Task: estimate the r2SCAN+U shifted to the HSE06 gap result for MnCl2F (C2/m, No. 12).
Answer: refractive index n (λ → ∞) 2.12, ε∞ 4.47, index of refraction n for 589 nm light 3.02, long-wavelength birefringence 0.436, birefringence (λ = 589 nm) 1.730 and direct-transition absorption onset at α = 1 × 10⁴ cm⁻¹ 2.08 eV

Task: estimate the r2SCAN meta-GGA result for Sr2YbReO6 (Fm-3m).
Answer: magnetic moment at the Yb site -0.65 μ_B, magnetic moment at the Re site 0.76 μ_B and magnetic moment at the O site 0.02 μ_B

Q: What does r2SCAN+rVV10 give for HgAg2GeTeS3 (Cm, No. 8)?
A: The electron DOS mass mde is 0.11 m_e, the effective conduction band density of states (300 K) is 9.6e+17 per cm³, the energy separation between the two lowest conduction bands is 1.78 eV, the mh is 0.77 m_e, the valence band DOS mass is 1.8 m_e and the VB effective density of states at room temperature is 6.1e+19 per cm³.

Q: What does r2SCAN meta-GGA give for BaPt2CuGa4 (R-3m)?
A: The Vzz at the Ba nucleus is -1.02 ×10²¹ V/m², the Ba quadrupolar asymmetry parameter ηQ is 0.00, the modulus of the barium nuclear quadrupole coupling e²Qq/h is 5.84 MHz, the maximum barium nuclear quadrupole resonance (NQR) frequency is 2.92 MHz, the Vzz at the Cu nucleus is -0.59 ×10²¹ V/m² and the Cu quadrupolar asymmetry parameter ηQ is 0.00.

Q: What does r2SCAN+rVV10 give for diantimony tritelluride (P-3m1, No. 164)?
A: The electron DOS mass mde is 0.52 m_e, the effective conduction band density of states (300 K) is 9.3e+18 per cm³, the energy separation between the two lowest conduction bands is 0.14 eV, the mh is 0.21 m_e, the valence band DOS mass is 0.19 m_e and the VB effective density of states at room temperature is 2.1e+18 per cm³.
Experiment gives Sb2Te3 (R-3m) a hole mass of 0.34 m_e (300 K).

Q: What does r2SCAN meta-GGA give for RhCaSi2 (Cmcm, No. 63)?
A: The σ_abs/V for a small spherical nanoparticle in water at λ = 400–700 nm is 24 μm²/μm³ and the σ_abs/V for a small spherical nanoparticle in water at λ = 700–1350 nm is 7.4 μm²/μm³.

Q: What does r2SCAN meta-GGA give for PdFe4V (F-43m, No. 216)?
A: The unscreened Drude plasma energy is 3.74 eV, the energy of the lowest-lying plasmon is 9.26 eV, the plasmonic figure of merit −ε′/ε″ at 633 nm is 0.01, the solar absorptance αs (opaque) is 37 %, the daylight transmittance of a 10 nm film is 18 % and the mean imaginary part of the interband dielectric function from 800 to 2500 nm is 53.

Task: estimate the r2SCAN meta-GGA result for BiPdTi4 (C2/m, No. 12).
Answer: E_form -0.25 eV per atom

Task: estimate the r2SCAN+rVV10 result for MgGa2Te3Se (P1).
Answer: mean Bader effective charge QB of Mg 1.61 e, mean Bader effective charge QB of Ga 0.79 e, mean Bader effective charge QB of Te -0.74 e and mean Bader effective charge QB of Se -0.97 e

Task: estimate the r2SCAN+U result for NiTl2Cl3F (Immm, No. 71).
Answer: shortest Ni–F bond length 2.01 Å, shortest Ni–Cl bond length 2.41 Å and shortest Tl–Cl bond length 3.14 Å

Q: What does r2SCAN meta-GGA give for Zn17Dy2 (R-3m, No. 166)?
A: The DOS at the Fermi level is 0.21 per eV per atom.

Task: estimate the r2SCAN+rVV10 result for PrCsS2 (P63/mmc, No. 194).
Answer: modulus of the sulfur nuclear quadrupole coupling e²Qq/h 0.065 MHz and maximum sulfur nuclear quadrupole resonance (NQR) frequency 0.033 MHz

Q: What does r2SCAN+U+rVV10 give for MoKCsBr6 (P312, No. 149)?
A: The E_form is -1.22 eV per atom.

Task: estimate the r2SCAN+rVV10 result for ZnSrRbCl5 (C2/c, No. 15).
Answer: conduction-band effective mass 0.48 m_e

Q: What does r2SCAN meta-GGA give for orthorhombic perovskite yttrium orthoscandate?
A: The bulk modulus B0 is 178 GPa.

Q: What does r2SCAN meta-GGA give for Fe14CoNi (Cmmm)?
A: The saturation magnetic polarisation Js is 2.51 T and the spin polarization at the Fermi level is -51 %.

Q: What does r2SCAN meta-GGA give for In6BaGe2 (P4/mmm, No. 123)?
A: The density is 6.67 g cm⁻³.

Q: What does r2SCAN+rVV10 give for Cu2AgFrSe2 (C2/m, No. 12)?
A: The atomic volume is 30.8 Å3/atom.

Task: estimate the r2SCAN+U result for CoCuO2 delafossite.
Answer: Bader volume averaged over Cu sites 13.0 Å^3, Bader volume averaged over Co sites 7.1 Å^3 and Bader volume averaged over O sites 9.6 Å^3

Q: What does r2SCAN+U give for C-type diplutonium trioxide?
A: The Pu-site μ_spin magnitude (incl. SOC) is 4.20 μ_B and the total spin magnetic moment with spin-orbit coupling is 9.70 μB per formula unit.

Task: estimate the r2SCAN meta-GGA result for RhNiLaP2 (P4/nmm, No. 129).
Answer: shortest Ni–P bond length 2.30 Å, shortest Rh–P bond length 2.46 Å and shortest La–P bond length 3.05 Å

Q: What does r2SCAN meta-GGA give for TaSnYb2O6 (C2/m, No. 12)?
A: The total DOS at the Fermi energy calculated with SOC is 1.08 per eV per atom.

Task: estimate the r2SCAN meta-GGA result for GaNbTaC (P63mc, No. 186).
Answer: tantalum 5d occupation number per atom 3.9, Ta 5d-band center vs. EF (occupied states) -3.61 eV, niobium 4d occupation number per atom 4.1, Nb 4d-band center vs. EF (occupied states) -3.37 eV, gallium 4s occupation number per atom 1.1 and Ga 4s-band center vs. EF (occupied states) -6.71 eV

Q: What does r2SCAN+rVV10 shifted to the HSE06 gap give for C22H26Br2CuN2O4 (P-1, No. 2)?
A: The direct-transition absorption onset at α = 1 × 10⁴ cm⁻¹ is 4.13 eV, the computed absorption onset relative to the band gap is 0.93 eV, the direct-transition absorption onset at α = 10 × 10⁴ cm⁻¹ is 4.19 eV, the linear absorption coefficient (direct transitions, 589 nm) is 0.00 per μm and the ideal PCE at 0.5 μm absorber thickness (direct transitions only) is 0.1 %.

Q: What does HSE06 hybrid DFT give for Tm3PmNa4Te8 (R-3m, No. 166) (remark: 4f levels left out)?
A: The bandgap calculated with spin–orbit coupling (SOC) is 1.47 eV.

Task: estimate the r2SCAN meta-GGA result for Al5Zn2Hf4 (P2/m, No. 10).
Answer: unscreened Drude plasma energy 3.00 eV, minimum Drude plasma frequency over polarization directions 2.26 eV, energy of the lowest-lying plasmon 16.75 eV, solar absorptance αs (opaque) 42 %, daylight transmittance of a 10 nm film 21 % and hyperbolic bandwidth 0.00 eV

Q: What does r2SCAN meta-GGA give for In4PdYb (Cmcm, No. 63)?
A: The Vzz at the Pd nucleus is 1.76 ×10²¹ V/m², the Pd quadrupolar asymmetry parameter ηQ is 0.36, the modulus of the palladium nuclear quadrupole coupling e²Qq/h is 28.1 MHz and the maximum palladium nuclear quadrupole resonance (NQR) frequency is 8.25 MHz.

Q: What does r2SCAN+rVV10 give for U3Tl2RbS8 (R3m, No. 160)?
A: The U-site μ_spin magnitude (incl. SOC) is 1.54 μ_B and the total spin magnetic moment with spin-orbit coupling is 4.65 μB per formula unit.

Q: What does r2SCAN meta-GGA give for Y2NiCu2 (C2/m)?
A: The plasma frequency ωp is 3.35 eV, the root-mean-square Fermi velocity is 3.79 ×10⁵ m/s, the λ × ρ0 is 17.6 ×10⁻¹⁶ Ω m², the lowest plasma frequency ωp is 2.92 eV, the largest principal plasma frequency is 3.88 eV and the ρλ product along the best axis is 13.7 ×10⁻¹⁶ Ω m².

Q: What does r2SCAN+rVV10 give for RuKH2Br8 (C2/m, No. 12)?
A: The E_hull is 30 meV atom⁻¹, the cohesive energy is 2.56 eV per atom and the density is 3.88 g cm⁻³.

Q: What does r2SCAN+rVV10 give for CdSrNa2As2 (Pmc21, No. 26)?
A: The a-axis hole mass mh,a is 0.22 m_e, the hole effective mass along the c axis is 1.3 m_e and the b-axis hole effective mass is 17 m_e.

Q: What does r2SCAN meta-GGA give for AgPdSc (Cmcm, No. 63)?
A: The 3d-projected local density of states at the Fermi level per eV per scandium atom is 0.81, the 4d-projected local density of states at the Fermi level per eV per palladium atom is 0.11 and the 4d-projected local density of states at the Fermi level per eV per silver atom is 0.039.